Compound  Symmetry  Functional  Result  experiment
orthorhombic Rb2TiO3  Cmcm  DFT-r2SCAN  ρ_calc 3.52 g/cm3; energy relative to competing phases 25 meV atom⁻¹; cohesive energy (E_coh) 5.05 eV atom⁻¹  -
hexagonal Ge3(BO3)N3  P6_3/m  DFT-r2SCAN  ρ_calc 4.27 g/cm3; cohesive energy (E_coh) 5.18 eV atom⁻¹  -
cubic V2H  Pn-3m  DFT-r2SCAN  ρ_calc 5.60 g/cm3; energy relative to competing phases 249 meV atom⁻¹; cohesive energy (E_coh) 3.83 eV atom⁻¹; DOS(E_F) 1.13 per eV per atom  -
hexagonal SnTaS2  P6_3/mmc  DFT-r2SCAN  ρ_calc 7.18 g/cm3; energy relative to competing phases 5 meV atom⁻¹; DOS(E_F) 0.27 per eV per atom  density 7.31 g/cm³ (density from cell, neutron powder diffraction)
cubic Li3VS4  P-43m  r²SCAN+rVV10  ρ_calc 1.64 g/cm3; energy relative to competing phases 33 meV atom⁻¹; cohesive energy (E_coh) 3.99 eV atom⁻¹  -
trigonal Ra3Mg2Hg  P-3m1  DFT-PBEsol  ρ_calc 6.35 g/cm3; DOS(E_F) 0.66 per eV per atom  -
monoclinic InAlS2  C2/c  r²SCAN+rVV10  ρ_calc 3.49 g/cm3; energy relative to competing phases 80 meV atom⁻¹; cohesive energy (E_coh) 4.07 eV atom⁻¹  -
rhombohedral Sr3UO6  R3  DFT-r2SCAN  ρ_calc 5.96 g/cm3; energy relative to competing phases 31 meV atom⁻¹; cohesive energy (E_coh) 6.11 eV atom⁻¹  -
RbF3  I4/mcm  r²SCAN+rVV10  ρ_calc 3.44 g/cm3; cohesive energy (E_coh) 2.47 eV atom⁻¹  -
In10Pb3Te3  P4/mmm  r²SCAN+rVV10  ρ_calc 7.64 g/cm3; cohesive energy (E_coh) 2.85 eV atom⁻¹; DOS(E_F) 0.34 per eV per atom  -
hexagonal NaNbO2  P-6m2  r²SCAN+rVV10  ρ_calc 5.66 g/cm3; energy relative to competing phases 14 meV atom⁻¹; cohesive energy (E_coh) 5.90 eV atom⁻¹  -
CsH2AsO4  Fdd2  DFT-r2SCAN  ρ_calc 3.55 g/cm3; energy relative to competing phases -15 meV atom⁻¹; cohesive energy (E_coh) 3.92 eV atom⁻¹  CsH2AsO4 (I-42d): density 3.53 g/cm³ (single crystal)